r2SCAN gives InAsO<sub>4</sub>·H<sub>2</sub>O (space group #2) a magnitude of the As quadrupole coupling constant of 32.6 MHz and an As NQR frequency ν<sub>NQR</sub> (highest line) of 17.6 MHz. r2SCAN predicts that ordered BaGa<sub>2.5</sub>Al<sub>1.5</sub> (space group #72) has an interband ε<sub>2</sub> at 0.5 eV of 49, an interband ε<sub>2</sub> at 0.75 eV of 31, an interband ε<sub>2</sub> at 1 eV of 23, an interband ε<sub>2</sub> at 1.25 eV of 24, an interband ε<sub>2</sub> at 1.5 eV of 26 and an interband ε<sub>2</sub> at 2 eV of 28.